DFT results

formula, space group, theory, remark, net magnetization [Bohr magnetons per atom]
CaCu3Ti2Ta2O12, Pn-3, DFT (r2SCAN), the magnetic order is undecided, 0.05
PbMg₈Hf₇F₄₈, "Fm3̄m, #225", DFT (r2SCAN), -, 0.00
SrN2, I4/mmm, DFT (r2SCAN), -, 0.00
ZrRh, "Cmcm, #63", DFT (r2SCAN), -, 0.00